[PET-OMat-S (machine-learned potential)] GdB3C3 in R3m: bulk modulus B = 142 GPa
[GFN1-xTB (tight binding)] ScTi3N4 in Pm-3m: bulk modulus B = 175 GPa
[DFT (PBEsol)] HfSc₃N₄ in Pm3̄m: bulk modulus B = 239 GPa
[PET-OMat-S (machine-learned potential)] trigonal Te: bulk modulus B = 24 GPa [lab value: bulk modulus = 22 GPa (trigonal)]
[GFN1-xTB (tight binding)] NbW₂ReS₈ in Pmm2 (remark: doubtful: it relaxed to a cell whose proportions differ from the given one's by over 8%): bulk modulus B = 59 GPa
[MACE-MPA-0 (machine-learned potential)] CoAuGa₂Al₂ in R3̄m: bulk modulus B = 92 GPa
[DFT (PBEsol)] TlInSSe in R3m: bulk modulus B = 50 GPa
[PBEsol+D3] ordered ZnTe₀.₂₅Se₀.₇₅ in P4̄3m: bulk modulus B = 69 GPa
[SevenNet-l3i5 (machine-learned potential)] AgFeMn₂O₆ in R3: bulk modulus B = 142 GPa
[MACE-MPA-0+D3(BJ) (machine-learned potential)] ScB₂AlN₄ in P4̄2m: bulk modulus B = 239 GPa
[PET-OMat-S (machine-learned potential)] MnFePtNi₅ in Imma: bulk modulus B = 179 GPa
[DFT (PBE)] TiCuAl in P3m1: bulk modulus B = 106 GPa
[PET-OMat-S (machine-learned potential)] TiAs in Fm3̄m: bulk modulus B = 116 GPa
[PET-MAD-S 1.6 (machine-learned potential)] Hf₂Nb₃CN₄ in Cm: bulk modulus B = 241 GPa
[vdW-DF-cx] Ta2VP3 in P-6: bulk modulus B = 156 GPa
[PET-OMat-S (machine-learned potential)] In2GaAlSb4 in R3m: bulk modulus B = 42 GPa